Simulation summary

ordered Sn0.5Ge0.5SSe in No. 6, nanosheet, N = 2 layers by PBE+D3(BJ) (remark: doubtful) → ionization energy 6.13 eV
(11-20) ordered In0.8Al0.2P0.4As0.6 surface in No. 160, 4.2 Å thick layer by r2SCAN → ionization energy 5.59 eV
(11-20) ZnSiN2 surface in No. 156, 6.1 Å thick layer by HSE06@PBE → ionization energy 6.40 eV
HfTiO4 in P21/m, (010) surface, 7.3 Å film by HSE06 → ionization energy 8.44 eV
(100) SiO2 surface in No. 4, 8.7 Å thick layer by RPBE → ionization energy 8.16 eV; vs observed: SiO2 (amorphous): ionisation energy = 9.4 eV
(001) RuPdSi2 surface in No. 4, 4.7 Å thick layer by PBE → ionization energy 4.86 eV
SnSSe in No. 8, nanosheet, N = 2 layers by PBEsol+D3(BJ) (remark: doubtful) → ionization energy 5.96 eV
(11-20) RbAsF6 surface in No. 148, 7.6 Å thick layer by HSE06@PBE → ionization energy 11.30 eV
(010) Si2GeN4 surface in No. 11, 4.4 Å thick layer by PBEsol → ionization energy 5.95 eV
Hf3SeS5, nanosheet by HSE06@PBE → ionization energy 7.38 eV
WS2, neutral sulfur on the tungsten site (S_W) in a sheet, simulation box of 36 atoms by HSE06 → ionization energy 5.59 eV
β-PbO in No. 57, nanosheet, N = 4 layers by r2SCAN+rVV10 → ionization energy 4.99 eV
(110) zinc blende AlP surface, 5.8 Å thick layer by PBE+D3 → ionization energy 5.35 eV
(100) Ga2AlP3 surface in No. 119, 3.9 Å thick layer by HSE06@PBE → ionization energy 6.22 eV
(010) Ga2GeSiO7 surface in No. 8, 4.1 Å thick layer by r2SCAN+D3(BJ) → ionization energy 6.36 eV
WSTe, sheet by PBE (remark: doubtful) → ionization energy 5.69 eV
(11-20) CuInTe2 surface in No. 156, 4.4 Å thick layer by RPBE → ionization energy 4.81 eV
TiSnS4 in Imma, (110) surface, 10.0 Å film by PBEsol → ionization energy 6.20 eV
paratellurite (TeO2), (101) surface plane, 8.1 Å thick layer by PBEsol → ionization energy 6.05 eV
(0001) rhombohedral In2O3 surface, 4.8 Å thick layer by HSE06@PBE → ionization energy 6.75 eV; vs observed: In2O3 (Ia-3): ionisation energy = 8.15 eV
InGa2Se3 in No. 8, nanosheet, number of layers: 1 by r2SCAN+D3(BJ) (remark: doubtful) → ionization energy 6.00 eV
(100) YAlO3 surface in No. 62, 10.7 Å thick layer by PW91 → ionization energy 6.28 eV
(11-20) ordered Ga0.5Al0.5N surface in No. 156, 6.3 Å thick layer by HSE06@PBE → ionization energy 6.73 eV
(100) monoclinic InGaO3 surface, 6.4 Å thick layer by PBEsol → ionization energy 6.82 eV
InAlGaSe2S, nanosheet by r2SCAN (remark: doubtful) → ionization energy 6.07 eV
(11-20) MgZn2Te3 surface in No. 156, 6.5 Å thick layer by PBEsol → ionization energy 5.37 eV
(010) ordered Ga0.8Al0.2P0.2As0.8 surface in No. 8, 7.9 Å thick layer by PBEsol → ionization energy 5.13 eV
As2S3, nanosheet by r2SCAN → ionization energy 6.26 eV
Pt3SeS5, nanosheet by PW91 (remark: doubtful) → ionization energy 6.41 eV
(100) ordered Cd0.8Zn0.2Te surface in No. 44, 9.2 Å thick layer by PBE → ionization energy 5.30 eV
SnPtSSe3 in No. 6, nanosheet, N = 4 layers by PBE+D3(BJ) (remark: doubtful) → ionization energy 4.79 eV
(010) ordered In0.25Ga0.75As0.75Sb0.25 surface in No. 8, 4.2 Å thick layer by WC → ionization energy 5.13 eV